Computed values

theta-tantalum nitride, hydrogen at an interstitial site (Hᵢ), in the lowest form on its migration path | RPBE (remark: a doubtful electronic state; not checked against measurements) | V_rel: 2.6 Å³